The etch step (*N)2(*NH)SiH + HF(g) + NH3(g) → (*N)2(*NH)SiF + H2(g) + NH3(g) (HF replacing H, with NH3 as the proton's relay) on β-Si$_{3}$N$_{4}$(0001) with 6.0 NH and 6.0 Si-H per nm² (A$_{cell}$ = 1.50 nm²) was studied in HSE06-D3(BJ)//r²SCAN+rVV10 with a ωB97M-V cluster correction (remark: not checked against measurements), where its E$_{coads}$ (both molecules before reaction, negative when bound) equals -1.04 eV, its energy of the separated products relative to the separated reactants equals -1.52 eV, its energy of reaction from infinitely separated reactants to surface-bound products prior to desorption equals -1.89 eV and its combined desorption energy of the two volatile products equals 0.37 eV.

Within rev-vdW-DF2//r²SCAN+rVV10, the etch step (*O)Si(CH3)3 + HF(g) + NH3(g) → *OH + NH3(g) + SiF(CH3)3(g) (HF breaking the last Si-O back bond, with NH3 as the proton's relay) on trimethylsilylated α-cristobalite SiO$_{2}$(101) with 2.4 OSiMe3 and 2.4 OH per nm² (1.63 nm² slab cell) (remark: not checked against measurements; a proton is already shared or passed in the adsorbed state) is found to have an E$_{coads}$ of both molecules before reaction (negative if bound) of -1.48 eV.

Within r²SCAN+rVV10, the etch step (*Ge)2(*GeH)Ge(OH) + HF(g) + HF(g) → (*Ge)(*GeH)GeF(OH) + *GeH + HF(g) (HF breaking the Ge-Ge back bond, with a second HF as the proton's relay) on (OH + H)/Ge(100)-(2×1) (one pair on each dimer, every OH on the same side of the row) (the Ge whose 2.44 Å bond is severed, initially bonded to O (1.80 Å) and Ge (2.44, 2.45, 2.52 Å), simulation cell of 1.28 nm²) (remark: not checked against measurements) is found to have an E$_{coads}$ (both molecules before reaction, negative when bound) of -1.70 eV, an energy of the separated products relative to the separated reactants of -0.13 eV, a reaction energy ΔE at the most favourable site found (isolated reactants to isolated products) of -0.19 eV, an energy of reaction from infinitely separated reactants to surface-bound products prior to desorption of -0.76 eV and an E$_{des}$ of the gaseous product of 0.63 eV.

Within rev-vdW-DF2//r²SCAN+rVV10, the etch step *Al + *OH + HF(g) + H2O(g) → *Al-F + H2O(g) + H2O(g) (HF turning OH into H2O, with H2O as the proton's relay) on α-Al$_{2}$O$_{3}$(0001) (hydroxylated, 15.3 μ-OH nm⁻²) (1.37 nm² slab cell) (remark: not checked against measurements) is found to have an E$_{coads}$ of both molecules before reaction (negative if bound) of -1.29 eV and a ΔE$_{rxn}$ (separated reactants → separated products, most favourable site found) of -0.70 eV.